{"formula": "tetragonal CsAu4Ga4", "sg": "I4/m", "xc": "DFT-r2SCAN", "volume [Å³/atom]": 22.1}
{"formula": "tetragonal HfTaIr2SnBi", "sg": "P-4m2", "xc": "r2SCAN with the gap of HSE06, with independent particles", "film's extinction coefficient k at 365 nm": 3.22, "film's refractive index n at 365 nm": 4.40}
{"formula": "monoclinic Y2S3", "sg": "C2/m", "experiment": "Y2S3 (P21/m): formation enthalpy -1180 kJ/mol (298 K)", "xc": "DFT-r2SCAN", "energy of formation [eV/atom]": -2.37}
{"formula": "rhombohedral MgZr(BO3)2", "sg": "R-3", "xc": "DFT-r2SCAN", "share of the positive part of the expansion at 300 K that modes with a negative Grüneisen parameter cancel, by r2SCAN [%]": 3, "mean linear thermal expansion at 300 K in the full quasi-harmonic approximation by r2SCAN [10⁻⁶/K]": 6.6}